DFT results

transition state for the gas-phase ligand-exchange reaction TaBr5 + BCl3 → TaBr4Cl + BBrCl2, singlet PES, step 1/2 / ωB97X-D3(BJ) / separation of the boron and bromine atoms between which the reaction forms a bond: 2.53 angstrom / Mayer bond order for the boron–bromine bond established in the course of the reaction: 0.34
gas-phase silyl group transfer between BBr3 and SiHCl3 producing BBr2SiCl3 and HBr / ωB97X-D3(BJ) / first reactant's reacting B–Br bond length: 1.89 angstrom / Mayer bond order of the first reactant's reacting boron–bromine bond: 1.38 / q_Hirshfeld(B) in the first reactant: 0.09 e / H–Si interatomic distance for the bond undergoing reaction in the second reactant: 1.47 angstrom / BO_Mayer(H–Si) of the reacting bond in reactant 2: 0.94